DFT results

crystal	case	method	remark	result
α-cristobalite SiO2(101) with 4.9 single silanols per nm²	C atom (in CH2O; bonded to 2 H and O, and to O of the surface) of reacted HCHO (turned into CH3O2 (with OH from the slab, on Si)), coverage 0.61 per nm²	r2SCAN ΔSCF on r2SCAN+rVV10 geometries	not checked against measurements; other products may be lower	core-level C 1s binding-energy shift (relative to C bonded to 2 H and O in gaseous HCHO) -0.67 eV; initial-state part of the C 1s shift (relative to C bonded to 2 H and O in gaseous HCHO) 0.74 eV; final-state (screening) part of the C 1s shift (relative to C bonded to 2 H and O in gaseous HCHO) -1.41 eV
bare Ru(0001) surface	C atom (bonded to H, O and C, and to 2 Ru of the surface) of intact adsorbed MeCHO, coverage 0.99 per nm²	PBEsol ΔSCF on r2SCAN+rVV10 geometries	not checked against measurements; at best metastable, as a reacted form is lower	core-level C 1s binding-energy shift (relative to C bonded to H, O and C in gaseous MeCHO, after adding the adsorbate-free surface's work function) -3.10 eV